With HSE06, we obtain for tetragonal NiAuIn₄ (P4/mmm, no. 123) a cell volume per atom of 21.5 Å3/atom.